At the the bands' velocities (r2SCAN, with PBEsol's spin-orbit correction) level, TlCu2Te2 (I4/mmm) shows a r2SCAN plasma frequency of 3.24 eV.

At the strained cells' levels (r2SCAN, without spin-orbit coupling) level, AgLaOS (P4/nmm) shows a DP constant for holes of 1.4 eV.

At the DFT-r2SCAN level, N4ScTi5 (C2/m) shows a K0 of 205 GPa.

At the DFT-r2SCAN level, Ge4LaRh6 (P-6m2) shows a calculated band-gap energy of 0.0 eV.